Simulation summary

[HSEsol] WS2, neutral S-on-W antisite in a sheet, 36-atom cell: electron affinity = 4.80 eV
[r2SCAN+D3(BJ)] CaBiS2F, two-dimensional crystal: electron affinity = 4.07 eV
[optB88-vdW] BiInSe2Te [R3m], two-dimensional crystal, N = 2 layers (remark: doubtful): electron affinity = 5.10 eV
[hybrid DFT (HSE06)] BaHfN2 [R3m], (11-20) surface, 3.6 Å film: electron affinity = 1.80 eV